Simulation summary

Fe10SnGe [C2/m]
functional: r2SCAN
volume: 12.6 Å³/atom